Computed values

Within LDA, trigonal TiMo$_{3}$Se$_{2}$Te$_{6}$ (P3m1) is found to have a near-Fermi-level density of states (DOS, window half-width ≈ 0.4 eV) of 0.318 states/eV per atom.
tetragonal ordered TiGe$_{0.25}$Si$_{1.75}$ (P4mm) (at the lattice parameters of W$_{4}$GeSi$_{7}$) was studied in GGA-PBEsol, where its near-Fermi-level density of states (DOS, window half-width ≈ 0.4 eV) equals 0.867 states/eV per atom.
Within AM05, monoclinic V$_{3}$Zn$_{6}$AlGa$_{2}$ intermetallic (C2/m) is found to have a near-Fermi-level density of states (DOS, window half-width ≈ 0.4 eV) of 0.427 states/eV per atom.
Ti2Mo2S5Se3 (P3m1) (+1.12% shear strain between [11-20] and [1-100]) was studied in optB88-vdW, where its near-Fermi-level density of states (DOS, window half-width ≈ 0.4 eV) equals 0.289 states/eV per atom.
Nb4Si3GeSe4 (I-42m) was studied in r²SCAN+rVV10, where its near-Fermi-level density of states (DOS, window half-width ≈ 0.4 eV) equals 0.410 states/eV per atom.
tetragonal barium titanium sulfide Ba$_{3}$Ti$_{2}$S$_{6}$ (I4/mmm) (ε$_{biax}$ = +1% in the (001) plane, all other strains zero) was studied in GGA-PBEsol, where its near-Fermi-level density of states (DOS, window half-width ≈ 0.4 eV) equals 0.640 states/eV per atom, its spin polarization P close to the Fermi level equals 12.84 %, its maximum site-projected spin moment equals 0.146 Bohr magnetons, its ΔE vs. the undeformed cell equals 2.408 meV per atom and its mean in-plane stress σ$_{∥}$ (positive = tensile) equals 1.579 GPa.
Within WC, Mn2SnNi9 (P-3m1) is found to have a near-Fermi-level density of states (DOS, window half-width ≈ 0.4 eV) of 1.019 states/eV per atom, a spin polarization P close to the Fermi level of -3.32 % and a maximum site-projected spin moment of 3.343 Bohr magnetons.
Within r²SCAN-L, Co3PtSi8 (Pm-3m) is found to have a near-Fermi-level density of states (DOS, window half-width ≈ 0.4 eV) of 0.321 states/eV per atom.
Within GGA-PBEsol, tetragonal Co$_{2}$Ni$_{3}$Cu intermetallic (P4/mmm) is found to have a near-Fermi-level density of states (DOS, window half-width ≈ 0.4 eV) of 1.030 states/eV per atom, a spin polarization P close to the Fermi level of -61.47 % and a maximum site-projected spin moment of 1.713 Bohr magnetons.
Within SCAN+rVV10, GaAl6P3As4 (C2/m) is found to have a near-Fermi-level density of states (DOS, window half-width ≈ 0.4 eV) of 0.325 states/eV per atom.
monoclinic Si$_{6}$GeCSn$_{4}$ (C2) (+1.2% biaxial strain parallel to (001)) was studied in r²SCAN, where its near-Fermi-level density of states (DOS, window half-width ≈ 0.4 eV) equals 0.105 states/eV per atom, its ΔE vs. the undeformed cell equals 2.664 meV per atom and its mean in-plane stress σ$_{∥}$ (positive = tensile) equals 1.547 GPa.
Within r²SCAN+SOC, Ti6Nb2VZn3 (Cmmm) (-1.2% biaxial strain in the (001) plane) is found to have a near-Fermi-level density of states (DOS, window half-width ≈ 0.4 eV) of 1.236 states/eV per atom, a ΔE vs. the undeformed cell of 1.920 meV per atom and a mean in-plane stress σ$_{∥}$ (positive = tensile) of -1.756 GPa.
Ta4CO3 (Pm-3m) was studied in LDA, where its near-Fermi-level density of states (DOS, window half-width ≈ 0.4 eV) equals 0.575 states/eV per atom.
Within GGA-PBEsol, hexagonal scandium titanium boride ScTiB$_{4}$ (P6/mmm) (periodic 2/2 multilayer) is found to have a near-Fermi-level density of states (DOS, window half-width ≈ 0.4 eV) of 0.230 states/eV per atom.
orthorhombic Li$_{2}$MgIr$_{3}$Ni$_{3}$Ga$_{3}$ (Imm2) was studied in AM05, where its near-Fermi-level density of states (DOS, window half-width ≈ 0.4 eV) equals 0.315 states/eV per atom.
rhombohedral PdAu intermetallic (R$\bar{3}$m) was studied in BLYP, where its near-Fermi-level density of states (DOS, window half-width ≈ 0.4 eV) equals 0.811 states/eV per atom.